[DFT-PBEsol] LuPaRh2 (P21/c): net moment = 0.00 μB per atom